{"formula": "cubic TiFe3C", "sg": "No. 221", "xc": "r²SCAN", "450 nm reflectance [%]": 55, "550 nm reflectance [%]": 53, "633 nm reflectance [%]": 53, "650 nm reflectance [%]": 54}
{"formula": "SrO3", "sg": "Aea2", "xc": "r²SCAN", "electron effective mass m_n* (density of states) [mₑ]": 1.3, "300 K effective density of conduction-band states N_C [cm^-3]": 3.8e+19, "ΔE to next CB [eV]": 0.26, "m_h [mₑ]": 2.3, "density of states effective mass of holes [mₑ]": 2.2, "effective density of states in the valence band at 300 K [cm^-3]": 8.2e+19}
{"formula": "CaB12Cl12", "sg": "C2/c", "xc": "r2SCAN+rVV10", "theoretical VBM–CBM gap [eV]": 3.4}
{"formula": "La2Pt9In", "sg": "Cmmm", "xc": "r²SCAN", "450 nm reflectance [%]": 57, "550 nm reflectance [%]": 63, "633 nm reflectance [%]": 63, "650 nm reflectance [%]": 63}
{"formula": "tetragonal MgRuBi", "sg": "No. 139", "xc": "r²SCAN", "volume [Å³/atom]": 21}
{"formula": "hexagonal PtAl6Ge2", "sg": "No. 189", "xc": "r²SCAN", "E_f [eV/atom]": -0.2}
{"formula": "rhombohedral V2PtC", "sg": "No. 166", "xc": "r²SCAN", "ratio of absorption cross-section to particle volume for a small sphere suspended in water at wavelengths of 400 to 700 nm [μm²/μm³]": 12, "ratio of absorption cross-section to particle volume for a small sphere suspended in water at wavelengths of 700 to 1350 nm [μm²/μm³]": 4.1}
{"formula": "orthorhombic Mg5Ti", "sg": "No. 51", "xc": "r²SCAN", "theoretical VBM–CBM gap [eV]": 0.0}